{"formula": "YMnGe", "case": "(001)-oriented film, roughly 14 angstroms thick, using the ordered phase's crystallographic axes, outermost yttrium atoms replaced by magnesium", "xc": "DFT (PBEsol)", "mean NN distance [Å]": 2.598, "distance between the outermost atomic planes [Å]": 11.05, "nearest-neighbour distance from a substitution site to the rest of the slab [Å]": 2.778}
{"formula": "RuTlF6", "sg": "R-3m, #166", "case": "(11-20)-oriented surface, film thickness 11.5 Å", "xc": "optPBE-vdW", "IP [eV]": 7.93}
{"formula": "chalcopyrite CdSnP2", "sg": "I-42d", "case": "Sc substituting for Cd, 1 in 8", "xc": "SOGGA", "remark": "doubtful: it includes the strain energy of another functional's geometry", "substitution energy E_sub [eV]": -0.80}
{"formula": "BaAl2O4", "sg": "Ama2, #40", "case": "neutral v_Ba center, 42 atoms per supercell", "xc": "DFT (PBEsol)", "total spin moment per cell [μB]": 1.997, "largest local spin magnetic moment μ_spin [μB]": 0.205}